Simulation summary

[r2SCAN, harmonic] LaNi2Al3 in P6/mmm, element: Ni: one-dimensional root-mean-square displacement of nickel at 298 K from r2SCAN = 0.104 Å
[r²SCAN] TiZnAl2 in P4/mmm: elastic shear modulus = 90 GPa, modulus of elasticity = 214 GPa
[PBEsol, with HSE06's band energies] K3Cd2SbO6 in C2/m: acoustic-phonon resistivity share ρac/ρ for electrons (nearest 5%) = 0.00 %, electron momentum relaxation time = 20 fs, mobility of electrons along the most favourable axis, calculated with full matrix elements = 110 cm²/(V s), absolute value of the Seebeck coefficient S at n = 10¹⁸ cm⁻³ (n-type, same model) = 310 uV/K, n-type density-of-states effective mass from HSE06 bands = 0.35 mₑ, weighted electron mobility μ(m*_DOS/me)^(3/2) = 20 cm²/(V s)
[HSE06] 2H-WTe2 in P63/mmc: assured electron DOS mass mde calculated with the HSE06 hybrid functional = 1.47 mₑ
[r2SCAN+DMFT at 600 K with J = 1.1 eV and a fixed double counting] Mn3Pd5 in Cmmm, j: 1.1, double counting: fixed, bands: r2scan, kelvin: 600: resistivity change with the assumed scattering rate scaled by 0.1 = 31 %, thermoelectric power factor S²σ of the paramagnetic phase at 600 K from DMFT = 5.2 μW/(cm K²), κe(600 K) from paramagnetic DMFT = 23.0 W/m-K
[r²SCAN] Pb2MgO3 in Pnma: D_calc = 7.90 g/cc, formation energy with respect to competing phases = 91 meV atom⁻¹, atomisation energy per atom = 4.36 eV atom⁻¹
[r2SCAN+rVV10] Zr2CuSi4 in Cmcm, (041) face: electron work function = 4.88 eV
[r2SCAN+rVV10] BaPd2S4 in P21/m: elastic shear modulus = 22 GPa, modulus of elasticity = 59 GPa